non-crystalline HfO2 with 6.7 surface OH groups per square nanometer, reaction [C2H2N3]* + HfCl4 → Cl* + [C2H2N3]HfCl3* at a full inhibitor layer of 1,2,4-triazole (bound by triazole + OH* → C2H2N3* + H2O; 4.2 per nm²), 1.19 nm² surface unit cell, gas-phase pressure of 10 Pa by transition-state theory on r2SCAN+rVV10 (remark: not checked against measurements; from a constrained structure, not a true saddle; one patch of a glass that a learned potential made; with estimated vibrations) -> Arrhenius activation energy at 250 °C, relative to the adsorbed state 0.42 eV, log10 of the attempt frequency for reaction from the adsorbed state in s⁻¹ at 250 °C 13.1, lg(k/s⁻¹) for the reaction starting from the adsorbed state, 250 °C 9.0, base-10 logarithm of the reverse rate coefficient in s⁻¹ at 250 °C 8.7, log10 of forward reaction events per site per second at 250 °C, disregarding the reverse reaction 4.1
methylated amorphous SiO2 (a model of SiOCH), with 2.8 Si-CH3 and 1.4 OH per nm², carrying the product of O-H* + MoCp2H2 → O-MoH2(C5H5)* + CpH, reaction MoH2(C5H5)* + H2 → MoH3(C5H5)* + H* (with that H on an atom that held the fragment), 1.45 nm² surface unit cell, gas-phase pressure of 10 Pa by transition-state theory on HSE06-D3(BJ)//r2SCAN+rVV10 (remark: not checked against measurements; one patch of a glass that a learned potential made; the slab may have a lower form; with estimated vibrations) -> Arrhenius activation energy at 250 °C, relative to the adsorbed state 1.36 eV, lg(k/s⁻¹) for the reaction starting from the adsorbed state, 250 °C 0.2, base-10 logarithm of the reverse rate coefficient in s⁻¹ at 250 °C 12.9, log10 of forward reaction events per site per second at 250 °C, disregarding the reverse reaction -8.6
amorphous MoO3 with 4.1 OH per nm² (a model of molybdenum's native oxide), carrying the product of Ru(PhEt)(Et-chd) → Ru(PhEt)* + Et-chd, reaction Ru(PhEt)* + H2 → Ru(H2)* + PhEt, 1.46 nm² surface unit cell, gas-phase pressure of 10 Pa by transition-state theory on optB88-vdW//r2SCAN+rVV10 (remark: not checked against measurements; a lower path may exist; a structure isn't fully relaxed; from a constrained structure, not a true saddle; includes a rearrangement of the surface; its electronic state is in doubt; one patch of a glass that a learned potential made; the precursor's own reaction is doubtful; with estimated vibrations) -> Arrhenius activation energy at 250 °C, relative to the adsorbed state 0.68 eV, lg(k/s⁻¹) for the reaction starting from the adsorbed state, 250 °C 8.0
bare TiN(100), reaction Mo(CO)6 → Mo(CO)5* + CO* at a full inhibitor layer of iodoethane (bound by EtI → C2H5* + I*; 1.7 per nm²), 1.78 nm² cell, gas at 10 Pa by transition-state theory on rev-vdW-DF2//r2SCAN+rVV10 (remark: not checked against measurements; its electronic state is in doubt; the inhibitors move aside, over an unknown barrier; with estimated vibrations) -> Arrhenius activation energy at 250 °C, relative to the adsorbed state 1.04 eV, lg(k/s⁻¹) for the reaction starting from the adsorbed state, 250 °C 3.1, base-10 logarithm of the reverse rate coefficient in s⁻¹ at 250 °C 5.9, log10 of forward reaction events per site per second at 250 °C, disregarding the reverse reaction -1.5
amorphous Si3N4 with 4.3 NH2 and 4.3 NH per nm², reaction N-H* + Ru(EtCp)2 → N-Ru(EtCp)* + EtCpH (Ru(EtCp)2 = bis(ethylcyclopentadienyl)ruthenium) at a full inhibitor layer of (3-aminopropyl)triethoxysilane (bound by APTES → SiC9H22NO3* + H*; 1.7 per nm²), less one molecule per cell,, 1.16 nm² cell, gas at 10 Pa by transition-state theory on ωB97M-V//r2SCAN+rVV10 (remark: not checked against measurements; an unconfirmed saddle; its edge-sharing tetrahedra may be unusually reactive; one patch of a glass that a learned potential made; the slab has a lower form; with estimated vibrations) -> Arrhenius activation energy at 250 °C, relative to the adsorbed state 2.94 eV, lg(k/s⁻¹) for the reaction starting from the adsorbed state, 250 °C -15.4, base-10 logarithm of the reverse rate coefficient in s⁻¹ at 250 °C 9.1, base-10 logarithm of the reactive sticking coefficient, 250 °C -21.5
bare c-TaN(100) (distorted), reaction MoOF4 → MoF4* + O*, 1.54 nm² surface unit cell, gas-phase pressure of 10 Pa by transition-state theory on rev-vdW-DF2//r2SCAN+rVV10 (remark: this method missed its lab check on sticking probabilities; a lower path may exist; a structure isn't fully relaxed; its electronic state is in doubt; the ideal slab's distortion is peculiar to this cell) -> Arrhenius activation energy at 250 °C, relative to the adsorbed state 1.35 eV, lg(k/s⁻¹) for the reaction starting from the adsorbed state, 250 °C 0.5, base-10 logarithm of the reactive sticking coefficient, 250 °C 0.0
clean (110) surface of tungsten, reaction Ru(tmm)(CO)3 → C7H5O3Ru* + H* (by C-H scission; Ru(tmm)(CO)3 = tricarbonyl(trimethylenemethane)ruthenium) at a full inhibitor layer of ethanol (bound by EtOH → C2H5O* + ½ H2; 6.7 per nm²), 1.48 nm² surface unit cell, gas-phase pressure of 10 Pa by transition-state theory on optB88-vdW//r2SCAN+rVV10 (remark: not checked against measurements; from a constrained structure, not a true saddle; the inhibitors move aside, over an unknown barrier; the top may be a constrained point on the way into the layer; with estimated vibrations) -> Arrhenius activation energy at 250 °C, relative to the adsorbed state 2.78 eV, lg(k/s⁻¹) for the reaction starting from the adsorbed state, 250 °C -16.5, base-10 logarithm of the reverse rate coefficient in s⁻¹ at 250 °C 4.3, base-10 logarithm of the reactive sticking coefficient, 250 °C -30.1
clean (100) surface of copper, reaction Ru(EtCp)2 → C14H17Ru* + H* (by C-H scission; Ru(EtCp)2 = bis(ethylcyclopentadienyl)ruthenium) at a full inhibitor layer of (dimethylamino)trimethylsilane (bound by SiMe3(NMe2) → SiC5H14N* + ½ H2; 2.0 per nm²), 1.01 nm² surface unit cell, gas-phase pressure of 10 Pa by transition-state theory on optB88-vdW//r2SCAN+rVV10 (remark: not checked against measurements; crowded by its periodic images; with estimated vibrations) -> Arrhenius activation energy at 250 °C, relative to the adsorbed state 2.11 eV, lg(k/s⁻¹) for the reaction starting from the adsorbed state, 250 °C -6.6
Mo(110), with half a layer of O in threefold hollows (2×1), reaction Hf(NMe2)4 → C8H23HfN4* + H* (by C-H scission, on the surface's metal atoms; Hf(NMe2)4 = tetrakis(dimethylamido)hafnium) at a full inhibitor layer of aniline (bound by aniline → C6H6N* + ½ H2; 3.9 per nm²), 1.82 nm² cell, gas at 10 Pa by transition-state theory on optB88-vdW//r2SCAN+rVV10 (remark: not checked against measurements; the inhibitors move aside, over an unknown barrier; with estimated vibrations) -> Arrhenius activation energy at 250 °C, relative to the adsorbed state 1.59 eV, lg(k/s⁻¹) for the reaction starting from the adsorbed state, 250 °C -7.5, base-10 logarithm of the reactive sticking coefficient, 250 °C -18.3
pristine W-terminated WC(0001) surface, reaction Ru(tmm)(CO)3 → Ru(tmm)(CO)2* + CO* (Ru(tmm)(CO)3 = tricarbonyl(trimethylenemethane)ruthenium) at a full inhibitor layer of (dimethylamino)trimethylsilane (bound by SiMe3(NMe2) → SiC4H12N* + CH3*; 1.1 per nm²), 0.88 nm² surface unit cell, gas-phase pressure of 10 Pa by transition-state theory on optB88-vdW//r2SCAN+rVV10 (remark: not checked against measurements; with estimated vibrations) -> Arrhenius activation energy at 250 °C, relative to the adsorbed state 0.21 eV, lg(k/s⁻¹) for the reaction starting from the adsorbed state, 250 °C 11.1, base-10 logarithm of the reverse rate coefficient in s⁻¹ at 250 °C 9.0, log10 of forward reaction events per site per second at 250 °C, disregarding the reverse reaction 4.2
hydroxylated monoclinic ZrO2(-111), with 4.5 bridging OH per nm², carrying the product of O-H* + MoO2(acac)2 → O-MoO2(acac)* + Hacac, reaction MoO2(acac)* + H2 → MoHO2* + Hacac, 1.33 nm² cell, gas at 10 Pa by transition-state theory on rev-vdW-DF2//r2SCAN+rVV10 (remark: not checked against measurements) -> Arrhenius activation energy at 250 °C, relative to the adsorbed state 1.43 eV, lg(k/s⁻¹) for the reaction starting from the adsorbed state, 250 °C -2.2, base-10 logarithm of the reverse rate coefficient in s⁻¹ at 250 °C 8.7, Arrhenius activation energy for desorption of the gaseous product at 250 °C 0.54 eV, log10(k_des/s⁻¹) of the gaseous product at 250 °C 12.5, base-10 logarithm of the reactive sticking coefficient, 250 °C -15.5
bare Ru(0001), reaction HfCl4 → HfCl3* + Cl* at a full inhibitor layer of (dimethylamino)dimethyl(3,3,3-trifluoropropyl)silane (bound by SiMe2(C2H4CF3)(NMe2) → SiC7H15NF3* + ½ H2; 1.9 per nm²), less one molecule per cell,, 1.57 nm² cell, gas at 10 Pa by transition-state theory on r2SCAN+rVV10 (remark: not checked against measurements; an unconfirmed saddle; the inhibitors move aside, over an unknown barrier; with estimated vibrations) -> Arrhenius activation energy at 250 °C, relative to the adsorbed state 0.46 eV, log10 of the attempt frequency for reaction from the adsorbed state in s⁻¹ at 250 °C 13.1, lg(k/s⁻¹) for the reaction starting from the adsorbed state, 250 °C 8.7, base-10 logarithm of the reverse rate coefficient in s⁻¹ at 250 °C 8.9, log10 of forward reaction events per site per second at 250 °C, disregarding the reverse reaction 4.1
clean (111) surface of rhodium, reaction Ru(tmm)(CO)3 → C7H5O3Ru* + H* (by C-H scission; Ru(tmm)(CO)3 = tricarbonyl(trimethylenemethane)ruthenium) at a full inhibitor layer of aniline (bound by aniline → C6H6N* + ½ H2; 3.0 per nm²), less one molecule per cell,, 0.99 nm² surface unit cell, gas-phase pressure of 10 Pa by transition-state theory on rev-vdW-DF2//r2SCAN+rVV10 (remark: not checked against measurements; its electronic state is in doubt; r2SCAN+rVV10's magnetism here may be an artefact; with estimated vibrations) -> Arrhenius activation energy at 250 °C, relative to the adsorbed state 0.54 eV, lg(k/s⁻¹) for the reaction starting from the adsorbed state, 250 °C 6.2, base-10 logarithm of the reverse rate coefficient in s⁻¹ at 250 °C 6.6, base-10 logarithm of the reactive sticking coefficient, 250 °C -6.3
w-CoO(0001) with a bridging OH density of 5.7 × 10¹⁴ cm⁻² (Co native oxide model), reaction O-H* + HfCl4 → O-HfCl3* + HCl at a full inhibitor layer of 3-hexyne (bound by hexyne + H* → C6H11*; 2.8 per nm²), 1.40 nm² surface unit cell, gas-phase pressure of 10 Pa by transition-state theory on r2SCAN+rVV10 (remark: not checked against measurements; from a constrained structure, not a true saddle; the true top may be higher; with estimated vibrations) -> Arrhenius activation energy at 250 °C, relative to the adsorbed state 0.63 eV, log10 of the attempt frequency for reaction from the adsorbed state in s⁻¹ at 250 °C 11.7, lg(k/s⁻¹) for the reaction starting from the adsorbed state, 250 °C 5.6, base-10 logarithm of the reactive sticking coefficient, 250 °C -8.5
amorphous WO3 with 4.1 OH per nm² (a model of tungsten's native oxide), carrying the product of O-H* + Mo(MeCp)(CO)2(NO) → O-Mo(CO)2(NO)* + MeCpH, reaction Mo(CO)2(NO)* + H2 → Mo(CO)(NO)(H2)* + CO, 1.46 nm² surface unit cell, gas-phase pressure of 10 Pa by transition-state theory on rev-vdW-DF2//r2SCAN+rVV10 (remark: not checked against measurements; an approximate top, which may be no true saddle; includes a rearrangement of the surface; one patch of a glass that a learned potential made; the precursor's own reaction is doubtful) -> Arrhenius activation energy at 250 °C, relative to the adsorbed state 1.49 eV, lg(k/s⁻¹) for the reaction starting from the adsorbed state, 250 °C 0.1
amorphous Ta2O5 (4.7 OH per nm²) after chemisorption of (ethylcyclopentadienyl)(dimethylpentadienyl)ruthenium as O-Ru(EtCp)* at O-H* sites with release of Hdmpd, reaction Ru(EtCp)* + H2 → RuH(EtCp)* + H* (with that H on an atom that held the fragment), 1.27 nm² surface unit cell, gas-phase pressure of 10 Pa by transition-state theory on rev-vdW-DF2//r2SCAN+rVV10 (remark: not checked against measurements; a bond of the adsorbed molecule is much longer than in the gas; one patch of a glass that a learned potential made; the precursor's own reaction is doubtful; the slab has a lower form) -> Arrhenius activation energy at 250 °C, relative to the adsorbed state 1.14 eV, lg(k/s⁻¹) for the reaction starting from the adsorbed state, 250 °C 2.0, log10 of forward reaction events per site per second at 250 °C, disregarding the reverse reaction -5.5